Calculated properties

Within r²SCAN, the (10-13) surface of InSiAsO6 (P-31c) (remark: may be polar) is found to have a γ_surf of 1.35 J m⁻². The (010) facet of LaYSe3 (Fddd, No. 70) was studied in r²SCAN+rVV10, where its γ_surf equals 0.50 J m⁻². The (10-10) facet of MnFe2Co3 (P-3m1, No. 164) was studied in r²SCAN, where its γ_surf equals 2.82 J m⁻². The (11-21) facet of MoAlSi (P3212, No. 153) was studied in r²SCAN, where its γ_surf equals 2.12 J m⁻². Within r²SCAN, the (0001) facet of MgHf4Nb6Sn4C8 (R-3m, No. 166) is found to have a γ_surf of 0.32 J m⁻². The (100) facet of Y3CTe (Pm-3m, No. 221) was studied in r²SCAN+rVV10, where its γ_surf equals 0.75 J m⁻². Within r²SCAN, the (10-10) surface of Na2Ca11Mg21Ga2O36 (P3m1) (remark: may be polar) is found to have a γ_surf of 1.96 J m⁻². The (001) facet of Li4Ca3Si2N6 (C2/m, No. 12) was studied in r²SCAN+rVV10, where its γ_surf equals 1.31 J m⁻².